{"compound": "C14H14N4O6", "space_group": "P-1", "system": "at 1.5 GPa", "method": "GW (G0W0@PBE)", "calculated VBM–CBM gap [eV]": 4.3}
{"compound": "BiCsNa2", "space_group": "Fm-3m", "method": "r²SCAN", "calculated VBM–CBM gap [eV]": 0.7}
{"compound": "CdHgS2", "space_group": "R3m", "system": "(10-10)-plane biaxial strain: -0.75%", "method": "r²SCAN", "calculated VBM–CBM gap [eV]": 0.5}
{"compound": "C5Si3W2", "space_group": "Imm2", "system": "+3% strain applied along the [010] axis", "method": "r²SCAN", "calculated VBM–CBM gap [eV]": 0.0}
{"compound": "Sb2Se2Te", "space_group": "R-3m", "system": "+2% strain applied along the [11-20] axis", "method": "DD-RSH-CAM+SOC", "calculated VBM–CBM gap [eV]": 0.5}
{"compound": "Al3LaMg4", "space_group": "P4/mmm", "method": "PBEsol", "calculated VBM–CBM gap [eV]": 0.0}
{"compound": "Ag2Co3Cu2", "space_group": "Cm", "system": "at 5 GPa", "method": "MVS", "calculated VBM–CBM gap [eV]": 0.0}
{"compound": "CoRh2Se6", "space_group": "C2/m", "method": "optPBE-vdW", "calculated VBM–CBM gap [eV]": 0.0}
{"compound": "δ-NbNi3", "system": "-3% strain applied along the [100] axis", "method": "r²SCAN", "calculated VBM–CBM gap [eV]": 0.0}
{"compound": "AsBa2Bi2Ca2Hg2P", "space_group": "Cm", "method": "r²SCAN", "remark": "doubtful: the gap is so narrow that the bands may be crossed or inverted", "calculated VBM–CBM gap [eV]": 0.1}
{"compound": "MoRu", "space_group": "Pm-3m", "observed": "Mo0.5Ru0.5 (alloy): band gap 0 eV (a metal, no gap)", "method": "HISS", "calculated VBM–CBM gap [eV]": 0.0}
{"compound": "Ba2HO3V", "space_group": "Immm", "method": "BEEF-vdW", "calculated VBM–CBM gap [eV]": 0.5}
{"compound": "Hg2Cd3Te5", "space_group": "R3m", "method": "HSE06", "calculated VBM–CBM gap [eV]": 0.7}
{"compound": "CrN4Ru2Ta", "space_group": "R3m", "method": "HSE06", "calculated VBM–CBM gap [eV]": 0.0}
{"compound": "Cu2MoSe4", "space_group": "Fmm2", "method": "r2SCAN+rVV10", "calculated VBM–CBM gap [eV]": 1.0}
{"compound": "C24H16F4I2N2", "space_group": "P-1", "system": "-1.2% strain applied along the [010] axis", "method": "HSE06+D3(BJ)", "remark": "doubtful: the cells may differ in a second way, such as a distortion that only some of them made, so their differences needn't come from the stated change", "calculated VBM–CBM gap [eV]": 4.3}
{"compound": "Au3PdSn6", "space_group": "P3m1", "system": "(0001)-plane biaxial strain: -2.4%", "method": "TASK", "calculated VBM–CBM gap [eV]": 0.0}
{"compound": "C2H8ClNOGe", "space_group": "P-1", "system": "at 4.5 GPa", "method": "rVV10", "calculated VBM–CBM gap [eV]": 3.7}
{"compound": "sodium hexachloropalladate", "space_group": "R-3", "method": "vdW-DF-cx", "calculated VBM–CBM gap [eV]": 1.3}
{"compound": "C10H8BCl2N2", "space_group": "P-1", "system": "at 2 GPa", "method": "HLE17", "calculated VBM–CBM gap [eV]": 0.2}
{"compound": "cubic TiS2", "space_group": "Fd-3m", "system": "-2.4% uniaxial strain along [001]", "observed": "unstrained TiS2 (P-3m1): band gap 0.2 eV (approximate, degenerate semiconductor)", "method": "r2SCAN-L", "calculated VBM–CBM gap [eV]": 0.0}
{"compound": "Al5InP2As4", "space_group": "P3m1", "method": "r²SCAN", "calculated VBM–CBM gap [eV]": 1.1}
{"compound": "AlCu2O2Se2Y", "space_group": "P4mm", "system": "at the lattice parameters of YScCu2O2Se2", "method": "HSE06", "remark": "doubtful", "calculated VBM–CBM gap [eV]": 0.4}
{"compound": "iron tetrafluoride", "space_group": "I-42m", "method": "PBEsol+SOC", "calculated VBM–CBM gap [eV]": 1.3}